Calculated properties

We ran HSE06 ΔSCF on r2SCAN+rVV10 geometries on a surface Al atom (bonded to 3 O, and to F of the adsorbate; 1.7 Å below the adsorbate-free surface's top heavy atom) beside reacted HF (split into F (on Al) and H2O (with OH from the slab, with no bond to the surface)) on hydroxylated α-Al2O3(0001), with 5.1 terminal OH and 5.1 bridging OH per nm² (coverage 0.73 per nm²) (remark: its lab check passed, but had no case like this; its calibration, in a metal, may not carry over; other products may be lower) and found that its Al 2p3/2 binding energy (referenced to the vacuum level of the adsorbate-free surface, calibrated to one measured line) is 79.97 eV.

We ran PBEsol ΔSCF on r2SCAN+rVV10 geometries on a surface Al atom (bonded to 3 N and F; 1.8 Å below the adsorbate-free surface's top heavy atom) beside intact adsorbed H2O on AlN (0001) face with adsorbed fluorine (F/top-layer Al atomic ratio = 0.75) (1.00 nm⁻² coverage) (remark: its lab check passed, but had no case like this; the slab has an unscreened polarization field; the slab's own field lowers the top's lines by roughly 0.55 eV against the substrate's; its calibration, in a metal, may not carry over; a bond of the surface opens) and found that its Al 2p3/2 binding energy (referenced to the vacuum level of the adsorbate-free surface, calibrated to one measured line) is 80.83 eV.

When a surface Al atom (bonded to 9 Al, and to F of the adsorbate; 0.2 Å above the adsorbate-free surface's top heavy atom) beside reacted ClF3 (split into Cl (on Al) and 3 × F (on Al)) on bare Al(111) surface (0.91 nm⁻² coverage) is calculated with RPBE ΔSCF on r2SCAN+rVV10 geometries (remark: its lab check passed, but had no case like this; other products may be lower), the Al 2p3/2 binding energy (referenced to the Fermi level, calibrated to one measured line) is 73.25 eV and the Al 2p3/2 binding energy shift relative to the substrate peak is 0.61 eV.